Simulation summary

Crystal, Case, Functional, Remark, Result
amorphous In-Ga oxide (In:Ga = 2:1), "O atom (bonded to 1 In and 2 Ga; 3.65 Å from the defect) at an O vacancy holding one H (charge -1; as H on metal; the missing O was bonded to 1 In and 2 Ga; nearest metals Ga at 1.8 Å, Ga at 2.0 Å, In at 2.4 Å, Ga at 2.8 Å and In at 3.1 Å)", LAK on r2SCAN geometries, "such values missed their lab check; a learned potential made the glass; it may ionize in a larger cell; metals trap two of the electrons, and in HSE06 such forms are almost never as stable as charge +1", quadrupole coupling C_Q of ¹⁷O 6.06 MHz
a-In–Ga–Zn–O with cation ratio In:Ga:Zn = 5:1:3, "O atom (bonded to 3 In and 1 Zn at 2.04 to 2.21 Å), defect-free, quenched sample 5", r2SCAN with semicore states, such values missed their lab check; a learned potential made the glass, quadrupole coupling C_Q of ¹⁷O 2.13 MHz
amorphous oxide of In and Ga in the atomic ratio 1:1, "O atom (bonded to 2 In and 1 Ga; 3.00 Å from the defect) at an O vacancy with one H 3.0 Å away (charge +1; as H on metal; the missing O was bonded to 2 In and 2 Ga; the metals nearest to the vacant site are In at 2.2 Å, Ga at 2.4 Å, Ga at 2.4 Å, In at 2.8 Å and Ga at 3.4 Å)", r2SCAN, such values missed their lab check; a learned potential made the glass, quadrupole coupling C_Q of ¹⁷O 5.98 MHz; field-gradient asymmetry η 0.73
a-In–Ga–Zn–O with cation ratio In:Ga:Zn = 1:1:2, "O atom (bonded to 2 In and 1 Ga; 3.34 Å from the defect) at interstitial H (charge -1; as H on metal; nearest metals Zn at 1.7 Å, Ga at 1.7 Å, Zn at 2.6 Å, Ga at 3.2 Å and In at 3.3 Å)", HSE06 on r2SCAN geometries, such values missed their lab check; a learned potential made the glass; usually not the lowest form at this charge; includes a lasting rearrangement of the glass, quadrupole coupling C_Q of ¹⁷O 5.03 MHz
amorphous oxide of Ga and Zn in the atomic ratio 5:1, "O atom (bonded to 3 Ga; 3.33 Å from the defect) at interstitial H (charge -1; as a hydroxyl; nearest metals Ga at 2.4 Å, Zn at 2.5 Å, Zn at 2.5 Å, Ga at 2.6 Å and Ga at 2.7 Å)", r2SCAN, such values missed their lab check; a learned potential made the glass; metals trap two of the electrons; includes a lasting rearrangement of the glass, quadrupole coupling C_Q of ¹⁷O 6.49 MHz; field-gradient asymmetry η 0.42
amorphous oxide of In and Ga in the atomic ratio 1:5, "O atom (bonded to 1 In and 3 Ga; to 1 In and 2 Ga without the defect; 3.82 Å from the defect) at an O vacancy (charge 0; the missing O was bonded to 3 Ga; nearest metals Ga at 1.9 Å, Ga at 2.2 Å, Ga at 2.4 Å, Ga at 2.6 Å and Ga at 3.9 Å)", LAK on r2SCAN geometries, such values missed their lab check; a learned potential made the glass, quadrupole coupling C_Q of ¹⁷O -2.01 MHz
a-In–Ga–Zn–O with cation ratio In:Ga:Zn = 2:1:1, "O atom (bonded to 3 In and 1 Ga; to 3 In, 1 Ga and 1 Zn without the defect; 3.21 Å from the defect) at interstitial H (charge -1; as a hydroxyl; nearest metals In at 2.4 Å, Ga at 2.5 Å, In at 2.8 Å, In at 2.8 Å and In at 3.2 Å)", r2SCAN, "such values missed their lab check; a learned potential made the glass; it may ionize in a larger cell; metals trap two of the electrons, and in HSE06 such forms are almost never as stable as charge +1; includes a lasting rearrangement of the glass", quadrupole coupling C_Q of ¹⁷O 2.44 MHz; field-gradient asymmetry η 0.50
amorphous In-Ga-Zn oxide (In:Ga:Zn = 1:2:1), "O atom (bonded to 1 In, 1 Ga and 1 Zn at 1.81 to 2.48 Å), defect-free, quenched sample 6", r2SCAN with semicore states, such values missed their lab check; a learned potential made the glass, quadrupole coupling C_Q of ¹⁷O -4.48 MHz